First-principles data

With r2SCAN meta-GGA, we obtain for a (103) slab of Mn3FeCo4 (P4/mmm, No. 123) a work function φ of 4.32 eV.
Calculations on a (101) slab of Pr2BiO2 (I4/mmm, No. 139) with r2SCAN meta-GGA yield a work function φ of 3.79 eV.
With r2SCAN+rVV10, we obtain for a (10-10) slab of Zr5CuBi3 (P6_3/mcm, No. 193) a work function φ of 4.08 eV.
Calculations on a (0001) slab of Zr5GaSn3 (P6_3/mcm, No. 193) with r2SCAN meta-GGA yield a work function φ of 3.49 eV.
Calculations on a (113) slab of HfCuGe2 (P4/nmm, No. 129) with r2SCAN meta-GGA yield a work function φ of 4.21 eV.
Calculations on a (010) slab of Ti4N (Cmmm, No. 65) with r2SCAN meta-GGA yield a work function φ of 3.87 eV.
With r2SCAN+rVV10, we obtain for a (112) slab of La2ZnBi4 (P-4m2, No. 115) a work function φ of 4.08 eV.
With r2SCAN meta-GGA, we obtain for a (01-15) slab of Ti3N2 (R-3c, No. 167) a work function φ of 3.18 eV.
Calculations on a (100) slab of EuOsSi2 (P2_1/m, No. 11) with r2SCAN meta-GGA yield a work function φ of 2.73 eV.
With r2SCAN meta-GGA, we obtain for a (110) slab of Sc3Ga4 (Immm, No. 71) a work function φ of 3.92 eV.
Calculations on a (114) slab of La3Ga8 (Immm, No. 71) with r2SCAN meta-GGA yield a work function φ of 3.77 eV.
Calculations on a (110) slab of Pt2Mo-type VNi2 (no spin) with r2SCAN meta-GGA yield a work function φ of 4.95 eV.
Calculations on the (101) surface of BiCuOTe (P4/nmm) with r2SCAN+rVV10 yield a work function φ of 3.62 eV.
With r2SCAN meta-GGA, we obtain for a (11-22) slab of Sc2Fe3Si (P6_3/mmc, No. 194) a work function φ of 3.69 eV.
With r2SCAN meta-GGA, we obtain for a (310) slab of V (vanadium metal) (Im-3m, No. 229) a work function φ of 3.85 eV. In experiments on V (bcc, Im-3m), the work function is 4.3 eV (photoelectric emission).
With r2SCAN meta-GGA, we obtain for the (21-31) surface of Lu5Ga3 (P63/mcm) a work function φ of 3.64 eV.